Formula	Case	Functional	Remark	Log10 of the uptake rate on oxidised Mo over that on SiO2 (250 °C)	Log10 of the uptake rate on oxidised Mo over that on SiO2 (350 °C)
Mo native oxide (a-MoO3 model, OH density 4.1 nm⁻²) versus a-SiO2 (OH density 4.1 nm⁻²)	initial uptake of trichloro(cyclopentadienyl)hafnium with no inhibitor, precursor at 10 Pa	transition-state theory on rev-vdW-DF2//r²SCAN+rVV10 (no better than guessing on published processes)	this method missed its lab check on sticking probabilities; first steps on ideal surfaces, not a film's selectivity; one patch of a glass that a learned potential made; the slab has a lower form; this approach missed its lab check on selectivity; uptake on SiO2 may be too low	0.1	0.4